| compound | case | theory | remark | distance from H to B (the nearest B among the neighbors of H and of its starting site) [Å] | stretching force constant between H and B (the nearest B among the neighbors of H and of its starting site) [eV/Å²] | distance from H to B (the 2nd to 4th nearest B among the neighbors of H and of its starting site) [Å] | stretching force constant between H and B (the 2nd to 4th nearest B among the neighbors of H and of its starting site) [eV/Å²] | distance from H to P (the 3 nearest P among the neighbors of H and of its starting site) [Å] | stretching force constant between H and P (the 3 nearest P among the neighbors of H and of its starting site) [eV/Å²] |
|---|---|---|---|---|---|---|---|---|---|
| c-BP | H_P defect, neutral charge state, relaxed off-site H configuration | PBEsol | from a small supercell, whose images affect the defect strongly | 1.19 | 20.9 | 2.54 | 0.4 | 2.55 | 1.2 |